Computed values

crystal	system	method	remark	BE(N 1s) relative to E<sub>vac</sub> of the surface prior to adsorption (single-line experimental calibration) [eV]	N 1s chemical shift referenced to the substrate's own N 1s line [eV]
amorphous Si<sub>3</sub>N<sub>4</sub> bearing 4.3 NH<sub>2</sub> groups and 4.3 NH groups per square nanometer	surface N atom (bonded to H and Si, and to C of the adsorbate; 0.4 Å below the adsorbate-free surface's top heavy atom) beside reacted butanal (inserted into a surface Si-N bond), coverage 0.86 per nm²	PBEsol ΔSCF on r2SCAN+rVV10 geometries	its lab check passed, but had no case like this; one small patch, and a learned potential made the glass; the surface is metastable, as it has a lower form; other products may be lower	402.14	0.98